HfO2 [Pca21], F on O's site next to Sc on Hf's site, charge +1, spin 1/2, on the O site with 3 Hf at a mean 2.10 Å, about C1 symmetry, nucleus: F with 1 Sc at 2.15 Å, 2 Hf at 2.24 to 2.26 Å and 1 O at 2.47 Å, part of the defect, 2.96 Å from the atom with the most spin by PBEsol on HSE06 geometries (remark: a lower, rearranged state exists; the electron may be partly the host's own) => net spin on the atom (in its Voronoi cell) 0.000 electrons